Calculated properties

crystal & symmetry & functional & formation energy referenced to the C2 phases of InTaO$_4$ and InNbO$_4$ [meV/atom] \\
\hline
In$_2$TaNbO$_8$ & C2 & DFT-PBEsol & 0.378 \\